[ωB97X-D3(BJ)] gaseous Ni(MeCp)(allyl)⁺, doublet, rearranged, cation of: (allyl)(methylcyclopentadienyl)nickel: shortest Ni-C distance = 2.122 Å